Computed values

aqueous-phase oxidation of Ge(SiH₃)(OH)₂-SiH₃ (a cluster representing SiGe) at the Ge-Si bond by the HO₂⁻ ion, 4 further explicit waters, etchant at 1 mol/L, multistep oxidation / ωB97M-V/C-PCM//B3LYP-D4 (remark: this method missed its lab check; ωB97M-V's barriers for Ge and SiGe are far above those from measured etch rates) / largest free energy barrier at 25 °C measured from the reactants or any preceding minimum 9.8 kJ/mol / log10 of the reaction rate per bond in 1/s from the Eyring equation at 25 °C with 1 M etchant 11.1
e + ZnCl₂(CO) → CO + ZnCl₂+ + 2e (dissociative ionization, gas phase) / CCSD(T)//ωB97X-D3(BJ) (remark: not checked against measurements) / thermochemical threshold at 0 K 11.93 eV
surface reaction AlH(CH₃)₂Br(ads) + TiBr₃(ads) → Al(CH₃)₂Br(ads) + TiHBr₃(ads) on Al-terminated Al₃Ti(110) / r2SCAN+rVV10//rev-vdW-DF2 (remark: the same calculation in rev-vdW-DF2 missed its lab check; may include the slab's own magnetism; the program warned about an electronic state; the path may rise further; only an estimate, as no saddle converged; further bonds break past the saddle) / activation energy relative to the separately adsorbed reactants 0.72 eV
gas-phase ion-pair dissociation e⁻ + AlCl(NCO) → Al(NCO)⁺ + Cl⁻ + e⁻ / ωB97M-V//ωB97X-D3(BJ) (remark: not checked against measurements) / thermochemical threshold at 0 K 8.51 eV
amorphous HfO₂ with 6.7×10¹⁴ OH/cm², reaction [C6H13S]* + HfCl4 → Cl* + [C6H13S]HfCl3 at a full inhibitor layer of hexanethiol (bound by HexSH + OH* → C6H13S* + H2O; 4.2 per nm²), less one molecule per cell,, 1.19 nm² cell / HSE06-D3(BJ)//r2SCAN+rVV10 (remark: not checked against measurements; in the adsorbed product the ligand only bridges to the surface; one patch of a glass that a learned potential made) / E(adsorbed products) − E(separated reactants) -1.50 eV
O vacancy with 2 Al in place of Hf and Zr beside it near the interface of orthorhombic Hf0.5Zr0.5O2(100) on amorphous SiO2, 0.3 Å into the orthorhombic Hf0.5Zr0.5O2 from interface 1 / HISS (remark: one site in one model; a metastable level in HSE06; the same calculation in HSE06 missed its lab check) / thermodynamic transition level (+2/+1) with respect to the valence band maximum of orthorhombic Hf₀.₅Zr₀.₅O₂ 2.48 eV / thermodynamic transition level (+1/0) with respect to the valence band maximum of orthorhombic Hf₀.₅Zr₀.₅O₂ 1.70 eV / thermodynamic transition level (-1/-2) with respect to the valence band maximum of orthorhombic Hf₀.₅Zr₀.₅O₂ 4.16 eV
otherwise H-covered Si0.25Ge0.75(001)-2×1, band of the symmetric Ge-H stretch of GeH3 bonded to Si (2 modes per cell) at the reacting site after the step Ge2H6(g) → GeH3* + GeH3* (at the two atoms of one dimer (bare Si and bare Si)), 2.5 nm² cell / r2SCAN+rVV10 (remark: the product may have lower forms) / mean bond distance of the stretching bonds 1.531 Å / longitudinal Cartesian force constant between the bonded atoms 15.6 eV/Å²
the gas-phase reaction MgI2 + H2O → MgI(OH) + HI / ωB97M-V//PBE0-D3(BJ) (remark: not checked against measurements) / ΔH(298 K) of reaction 76.9 kJ/mol / Gibbs free energy of reaction at 298 K and 1 bar 72 kJ/mol / Gibbs free energy of reaction at 500 K and 1 bar 67 kJ/mol / Gibbs free energy of reaction at 700 K and 1 bar 62 kJ/mol